Calculated properties

A Pd(i) center in cuprite Cu2O was studied in r2SCAN, where its Bader charge on Pd for defect charge state q = 0 equals -0.20 e and its Bader charge on Pd for defect charge state q = -1 equals -0.35 e.
Within r2SCAN+rVV10, a Pd(Cd) center in wurtzite CdSe (remark: this charge state isn't settled) is found to have a Bader charge on Pd for defect charge state q = +1 of 0.37 e.